First-principles data

r2SCAN+rVV10 run on hydroxylated (111) surface of MgO bearing 13.1 bridging OH groups per nm², following replacement of 13.1 of these groups per nm² with chlorine, 0.92 nm² surface cell (remark: a rebuilt layer, which a real surface needn't reach) finished: N_broken (back bonds, per cell) = 7
r2SCAN+rVV10 run on initially bare rutile-phase TiO₂(110) with O replaced by Cl (2 Cl per O) at an areal density of 1.7 O nm⁻², 1.15 nm² surface cell (remark: a rebuilt layer, which a real surface needn't reach; sensitive to the slab's thickness) finished: N_broken (back bonds, per cell) = 2
r2SCAN+rVV10 run on O/Ru(10-10) with 17.4 O atoms nm⁻² adsorbed on the originally clean surface, 0.92 nm² surface cell (remark: a rebuilt layer, which a real surface needn't reach; r2SCAN+rVV10's magnetism here may be an artefact) finished: N_broken (back bonds, per cell) = 20
r2SCAN+rVV10 run on fluorinated m-HfO₂(001), 7.6 bridging F nm⁻², after an uptake of 1.9 HF nm⁻², 1.05 nm² surface cell (remark: the starting surface has a lower form) finished: N_broken (back bonds, per cell) = 0.0
r2SCAN+rVV10 run on silicon (100) surface, initially bare with p(2×2) buckled dimers, with 8.5 × 10¹⁴ H atoms/cm² adsorbed, 1.18 nm² surface cell (remark: a rebuilt layer, which a real surface needn't reach) finished: N_broken (back bonds, per cell) = 1
r2SCAN+rVV10 run on fluorinated bixbyite In2O3(111), with 3.4 bridging F per nm², after replacing 2.3 O per nm² by 2 F each, 1.78 nm² cell (remark: a rebuilt layer, which a real surface needn't reach) finished: N_broken (back bonds, per cell) = 2
r2SCAN+rVV10 run on surface obtained from bare a-InGaZnO₄ by exchanging 6.0 O per nm² for 2 Cl apiece, 1.16 nm² surface cell (remark: a rebuilt layer, which a real surface needn't reach; one patch of a glass that a learned potential made) finished: N_broken (back bonds, per cell) = 2
r2SCAN+rVV10 run on HBr-adsorbed α-quartz SiO₂(0001) (2.8 molecules/nm², initially bare with Si–O–Si termination), 1.44 nm² surface cell (remark: a rebuilt layer, which a real surface needn't reach) finished: N_broken (back bonds, per cell) = 4
r2SCAN+rVV10 run on initially bare Cu(110), after adsorbing 11.2 H per nm², 0.72 nm² cell finished: N_broken (back bonds, per cell) = 0.0
r2SCAN+rVV10 run on S/Ir(111) with 15.7 S atoms nm⁻² adsorbed on the originally clean surface, 0.76 nm² surface cell (remark: a rebuilt layer, which a real surface needn't reach) finished: N_broken (back bonds, per cell) = 33
r2SCAN+rVV10 run on F/Mo(110) with 1.2 F atoms nm⁻² adsorbed on the originally clean surface, 0.84 nm² surface cell finished: N_broken (back bonds, per cell) = 0.0
r2SCAN+rVV10 run on O/Al(100) with 6.3 O atoms nm⁻² adsorbed on the originally clean surface, 1.27 nm² surface cell (remark: a rebuilt layer, which a real surface needn't reach) finished: N_broken (back bonds, per cell) = 18
r2SCAN+rVV10 run on a rearranged form of fluorinated β-Ga2O3(010), with terminal F and bridging F, after replacing 2.9 O per nm² by 2 F each, 1.37 nm² cell (remark: a rebuilt layer, which a real surface needn't reach) finished: N_broken (back bonds, per cell) = 2
r2SCAN+rVV10 run on H/Pd(111) with 5.1 H atoms nm⁻² adsorbed on the originally clean surface, 0.79 nm² surface cell (remark: its electronic state is in doubt; r2SCAN+rVV10's magnetism here may be an artefact) finished: N_broken (back bonds, per cell) = 0.0
r2SCAN+rVV10 run on restructured pre-fluorinated w-ZnO(10-10) carrying F, after O-to-F exchange of 0.7 O nm⁻² at 2 F per O removed, 1.34 nm² surface cell (remark: a rebuilt layer, which a real surface needn't reach) finished: N_broken (back bonds, per cell) = 5
r2SCAN+rVV10 run on Cl/InP(110) with 5.4 Cl atoms nm⁻² adsorbed on the originally clean surface, 1.47 nm² surface cell (remark: a rebuilt layer, which a real surface needn't reach) finished: N_broken (back bonds, per cell) = 6
r2SCAN+rVV10 run on O-substituted monolayer MoS₂ with 11.5 S atoms per nm² replaced, 1.40 nm² surface cell finished: N_broken (back bonds, per cell) = 0.0
r2SCAN+rVV10 run on Cl/NiAl(110) with 17.3 Cl atoms nm⁻² adsorbed on the originally clean surface, 0.92 nm² surface cell (remark: a rebuilt layer, which a real surface needn't reach) finished: N_broken (back bonds, per cell) = 22
r2SCAN+rVV10 run on GaN(0001) (0.75 ML OH and 0.25 ML H₂O filling the Ga top sites) + 1.9 HF adsorbed per nm², 1.05 nm² surface cell (remark: the polar slab has an unscreened field; the starting surface has a lower form) finished: N_broken (back bonds, per cell) = 0.0
r2SCAN+rVV10 run on β-Si₃N₄(0001) slab first terminated by 6.0 F and 6.0 NH per nm², now with 3 additional F in place of each of 4.0 N per nm², 1.50 nm² surface cell (remark: a rebuilt layer, which a real surface needn't reach) finished: N_broken (back bonds, per cell) = 11
r2SCAN+rVV10 run on initially bare AlN(10-10), after replacing 3.2 N per nm² by 3 Br each, 0.93 nm² cell (remark: a rebuilt layer, which a real surface needn't reach) finished: N_broken (back bonds, per cell) = 1
r2SCAN+rVV10 run on germanium (100) surface, initially bare with p(2×2) buckled dimers, with 4.7 × 10¹⁴ Br atoms/cm² adsorbed, 1.28 nm² surface cell finished: N_broken (back bonds, per cell) = 0.0
r2SCAN+rVV10 run on a rearranged form of hydroxylated hexagonal La2O3(0001), with OH, after replacing 10.0 OH per nm² by Cl, 1.20 nm² cell (remark: a rebuilt layer, which a real surface needn't reach) finished: N_broken (back bonds, per cell) = 11
r2SCAN+rVV10 run on N/Ni(100) with 4.2 N atoms nm⁻² adsorbed on the originally clean surface, 0.96 nm² surface cell (remark: its electronic state is in doubt) finished: N_broken (back bonds, per cell) = 0.0